{"compound": "gas-phase ligand-exchange reaction WBr5 + SiCl4 → WBr4Cl + SiBrCl3", "method": "CCSD(T)//ωB97X-D3(BJ)", "remark": "not checked against measurements; strong spin-orbit coupling is left out", "reaction enthalpy at 298 K [kJ/mol]": 10.1}
{"compound": "the gas-phase ligand exchange ReF6 + AlH(CH3)2 → ReHF5 + Al(CH3)2F", "method": "r²SCAN-D4//ωB97X-D3(BJ)", "remark": "not checked against measurements; strong spin-orbit coupling is left out", "reaction enthalpy at 298 K [kJ/mol]": -94.2}